Q: What does r²SCANh give for SrCaTi$_2$O$_6$ (Pmc2$_1$)?
A: The calculated largest energy gap near the Fermi level is 3.595 eV and the calculated energy separation between the highest filled and lowest empty states is 3.595 eV.

Q: What does PBEsol give for a tellurium substitutional on bromine (next to 2 Lu) in a sheet of LuScS$_2$Br$_2$ (1 in every 12 substituted) (remark: doubtful)?
A: The calculated largest energy gap near the Fermi level is 1.279 eV.

Task: estimate the rVV10 result for Mo substituting for Sn (3-fold site) in Sn3O4 (P21/c) (1 in 12).
Answer: M$_{tot}$ per cell 2 μ_B and largest local spin magnetic moment μ$_{spin}$ 1.086 μ_B

Q: What does BLYP give for V$_3$SnGe$_5$ (C2) (remark: doubtful: it includes the strain energy of another functional's geometry)?
A: The formation energy per atom is 0.24 eV atom⁻¹.

Q: What does LDA give for the Pb$_3$SnS$_4$ (10-10) surface (R-3m) (4.8 Å thick)?
A: The VBM depth below vacuum is 5.06 eV.

Q: What does TM give for Zr substituting for Ti in Fe2TiO5 (C2/c) (1 in 4)?
A: The M$_{tot}$ per cell is 0.002 μ_B and the largest local spin magnetic moment μ$_{spin}$ is 3.782 μ_B.

Q: What does PBEsol give for the Sc$_3$Ru$_2$IrAl$_3$ (10-10) surface (P-62m) (17.6 Å thick)?
A: The specific surface energy is 1.76 J/m2.

Task: estimate the r²SCAN+D3(BJ) result for a neutral yttrium-site vacancy in a sheet of YInI$_6$ (32 atoms per supercell, pure elements as reference) (remark: doubtful: it includes the strain energy of another functional's geometry).
Answer: defect formation energy 8.73 eV